formula & symmetry & functional & compression modulus [GPa] \\
\hline
LaY2BiSe4 & No. 123 & DFT-LDA & 78 \\
YScB4 & No. 71 & MACE-MPA-0 (machine-learned potential) & 183 \\